At the r2SCAN+rVV10 level, tetragonal BiPtCa2 [#123] shows a Ca–Pt nearest-neighbor distance of 3.00 Å and a Ca–Bi nearest-neighbor distance of 3.43 Å.